Simulation summary

The reaction MoO2Cl2 → MoO2Cl* + Cl* at a full inhibitor layer of bis(dimethylamino)dimethylsilane (bound by SiMe2(NMe2)2 + H* → SiC4H12N* + C2H7N; 1.7 per nm²) on OH-terminated amorphous HfO$_2$ (6.7 OH nm⁻²) (1.19 nm² periodic slab model) was studied in HSE06-D3(BJ)//r²SCAN+rVV10 (remark: not checked against measurements; in the adsorbed product the ligand only bridges to the surface; one patch of a glass that a learned potential made), where its reaction energy with the products still adsorbed, referenced to the separated reactants equals -1.67 eV.
Within rev-vdW-DF2//r²SCAN+rVV10, the reaction C4H4N* + H2 → pyrrole + H* at a full inhibitor layer of pyrrole (bound by pyrrole → C4H4N* + ½ H2; 3.9 per nm²) on bare (100) face of TiN (1.78 nm² periodic slab model) (remark: r2SCAN+rVV10 missed its lab check on layers' densities and losses) is found to have a reaction energy with the products still adsorbed, referenced to the separated reactants of 0.25 eV, an E(separated products) − E(separated reactants) of 0.96 eV and an energy cost of desorbing the volatile by-product of 0.70 eV.
The reaction C5H14NSi* → CH2* + C4H12NSi* at a full inhibitor layer of (dimethylamino)trimethylsilane (bound by SiMe3(NMe2) → SiC5H14N* + ½ H2; 1.9 per nm²) on clean (0001) surface of ruthenium (1.57 nm² periodic slab model) was studied in rev-vdW-DF2//r²SCAN+rVV10 (remark: r2SCAN+rVV10 missed its lab check on layers' densities and losses; the products may lie far above their lowest places), where its energy of reaction to the adsorbed products equals -0.20 eV.
The reaction HfCl4 → HfCl3* + Cl* at a full inhibitor layer of CF3C2H4SH (bound by CF3C2H4SH → C3H4SF3* + ½ H2; 6.1 per nm²) on bare W(110) (1.48 nm² cell) was studied in optB88-vdW//r²SCAN+rVV10 (remark: not checked against measurements; a product has no bond to the surface, and might desorb; includes a rearrangement of the surface; the inhibitors move aside, over an unknown barrier), where its reaction energy with the products still adsorbed, referenced to the separated reactants equals 0.23 eV.